Computed values

| crystal | symmetry | method | remark | formation energy [eV per atom] | experimental value |
|---|---|---|---|---|---|
| SrMgCl4 | P4/mmm | DFT (PBEsol) | - | -2.03 | - |
| SnCSi2O8 | #47 | vdW-DF-cx | doubtful: it includes the strain energy of another functional's geometry | -1.45 | - |
| MgGa2As2 | #65 | PET-OMat-S (machine-learned potential) | doubtful: it relaxed to a cell whose proportions differ from the given one's by over 8% | 0.12 | - |
| rock-salt silicon carbide | - | DFT (PBEsol) | doubtful: it includes the strain energy of another functional's geometry | 0.39 | SiC (cubic, F-43m): formation enthalpy = -66.9 kJ/mol (298 K) |
| Ta3Nb3C2B4 | #164 | DFT (PBEsol) | - | -0.64 | - |
| Hf2GeO6 | P-3m1 | optB88-vdW | doubtful: it includes the strain energy of another functional's geometry | -2.92 | - |
| Na2PO8Cl | #143 | SevenNet-0 (machine-learned potential) | - | -1.05 | - |
| TaWSe4 | #187 | rev-vdW-DF2 | - | -0.67 | - |
| Pt2Ni2GeSi3 | #6 | DFT (PBE) | - | -0.52 | - |
| Sn2ZnS3 | #164 | DFT (PBE) | - | -0.40 | - |
| Y2Ag2V3O10 | #139 | PBE+U | - | -2.45 | - |
| Zr3Si3N8 | #166 | BLYP | - | -0.88 | - |